DFT results

| Compound | Symmetry | System | Functional | Result |
|---|---|---|---|---|
| Ca-Bi compound CaBi3 | Pm-3m, #221 | - | PW91 | atomic volume 31.5 Å³/atom |
| CoPtAl2 | P4/mmm | - | LDA (VWN) | DOS near EF (about ±0.2 eV) 0.514 states/eV per atom; average Fermi velocity 4.317 10⁵ m/s; spin polarization around the Fermi energy -8.26 %; maximum spin magnetic moment on a single atom 0.559 μ_B |
| TiSi2O6 | C222, #21 | -2.25% equibiaxial strain in (100), other strain components zero | GGA-PBEsol | mean nearest-neighbour distance 1.635 Å; shortest bond length from O to its first coordination sphere 1.613 Å; distance from O to its farthest first-shell neighbor 1.784 Å |
| W2Mo2SSe7 | Cm, #8 | - | HSE06@PBE | theoretical lowest direct bandgap 1.678 eV |